DFT results

Within ωB97X-D3(BJ), the transition state of the gas-phase ligand exchange Rh(hfac)(CO)2 + SiH2Cl2 → RhH(CO)2 + SiHCl2OC(CF3)(CHC(CF3)(O)) (singlet path; hfac: hexafluoroacetylacetonate) is found to have a d(Rh–O) of the breaking bond of 2.15 angstrom, an order of the breaking rhodium-oxygen bond from Mayer analysis of 0.21, a d(Si–H) of the breaking bond of 1.67 angstrom, an order of the breaking silicon-hydrogen bond from Mayer analysis of 0.44, a r_Rh–H (forming bond) of 1.68 angstrom and a Mayer's bond order for the nascent rhodium-hydrogen bond of 0.47.